NaVCl$_3$ (Pnma) by r2SCAN+rVV10 -> maximum altermagnetic splitting ΔE$_{max}$ 0.03 eV, average altermagnetic spin splitting 0.004 eV, energy gain of the most stable altermagnetic configuration over the lowest non-altermagnetic one 0.9 meV per magnetic atom
NiGa5 (I4/mcm) by DFT-r2SCAN -> K$_0$ 91 GPa